We ran r²SCAN ΔSCF on r²SCAN+rVV10 geometries on a surface Co atom (bonded to 9 Co, and to W of the adsorbate; 0.2 Å below the adsorbate-free surface's top heavy atom) beside reacted WCl6 (split into Cl4W (on Co) and 2 × Cl (on Co)) on Co(0001) (clean surface) (θ = 1.19 nm⁻²) (remark: its lab check passed, but had no case like this; other products may be lower; about the mean of a spin-split line) and found that its Co 2p3/2 binding energy shift relative to the substrate peak is 0.26 eV, its initial-state term of ΔEB(Co 2p3/2) relative to the substrate line is 0.21 eV and its final-state component of the Co 2p3/2 CLS (referenced to the substrate line) is 0.05 eV.